DFT results

| formula | case | method | remark | EA [eV] |
|---|---|---|---|---|
| ZrPtS$_2$Se$_2$ | two-dimensional crystal, -0.75% biaxial strain in its plane | r2SCAN | doubtful | 4.86 |
| ScBiSe$_2$Te | two-dimensional crystal | PBEsol | doubtful | 4.76 |